Task: estimate the DFT (PBE) result for the point defect V$_\text{As}^{0}$ in CuAu-I ordered InGaAs$_2$ (supercell size: 32 atoms).
Answer: mean outward shift of the defect site's first shell of neighbours -0.122 Å and largest shift of a host atom 0.566 Å

Q: What does DFT (PBEsol) give for GeSn2N4 [P21/m]?
A: The transverse speed of sound in a polycrystal is 2.691 km/s and the elastic Debye temperature is 364.6 K.

Task: estimate the r2SCAN meta-GGA result for the point defect V$_\text{Mn}^{0}$ in rhombohedral Mn1 O3 Ti1 [No. 161] (supercell size: 40 atoms, reference: pure elements) (remark: doubtful: it includes the strain energy of another functional's geometry).
Answer: formation energy 3.15 eV

Task: estimate the DFT (PBEsol) result for a sheet of PbSeO3.
Answer: hole mass (harmonic mean over directions) 2.241 m_e

Q: What does r2SCAN meta-GGA give for a two-dimensional structure of Al1 Ga1 Te2 (remark: doubtful)?
A: The ionization potential is 5.29 eV.

Task: estimate the PET-MAD-S 1.6 (machine-learned potential) result for the point defect V$_\text{Se}^{0}$ in a sheet of Ga1 S1 Se1 Tl1 (supercell size: 36 atoms, reference: pure elements).
Answer: formation energy 0.80 eV

Task: estimate the DFT (PBEsol) result for tetragonal La1 O8 Si2 Ta1 [No. 119] (remark: without LO-TO splitting).
Answer: highest zone-center phonon frequency 1012 cm⁻¹

Q: What does DFT (PBE) give for a sheet of Bi2Te2Se [R-3m] (2 layers)?
A: The electron affinity is 4.57 eV.

Task: estimate the PET-MAD-S 1.6 (machine-learned potential) result for trigonal Hg1 Se1 Te2 Zn2 [No. 156].
Answer: bulk modulus 46 GPa

Task: estimate the DFT-LDA result for P substituting for Se (next to 2 Sc and 2 Zr) in Sc2ZrAs2Se2 [Pmmm] (1 in 8).
Answer: lattice constant a 5.299 Å, lattice constant b 5.281 Å, lattice constant c 5.321 Å, mean distance from the doped site to its 4 nearest neighbours 2.587 Å and change in volume per atom -0.383 %

Task: estimate the r2SCAN meta-GGA result for the point defect Ba$_\text{K}$ in orthorhombic K2 Nb1 O6 Sb1 [No. 25] (1 in every 8 substituted).
Answer: theoretical widest gap near the Fermi level 0.968 eV and theoretical gap between filled and empty levels 0.000 eV

Task: estimate the DFT (PBEsol) result for a (010)-oriented orthorhombic Co1 Fe2 surface [No. 69] (6.0 Å thick film).
Answer: mean distance to the nearest neighbour 2.391 Å, distance between the film's outermost nuclei 3.969 Å and shortest distance between two atoms 2.355 Å

Q: What does PET-OMat-S (machine-learned potential) give for the (10-10) surface of AuFeTe2 [P-3m1] (14.3 Å film)?
A: The surface energy is 0.26 J/m².

Q: What does DFT (PBEsol) give for Hf2CuZnSi4 [P-4m2]?
A: The density of states within about 0.4 eV of the Fermi level is 0.171 states/eV per atom.

Q: What does optB88-vdW give for the (110) surface of Ti2AgIn [P4mm] (7.0 Å film)?
A: The work function is 4.05 eV.

Task: estimate the MACE-MPA-0 (machine-learned potential) result for the (11-20) surface of AuCuSn2 [P-6m2] (4.3 Å film).
Answer: surface energy 0.57 J/m²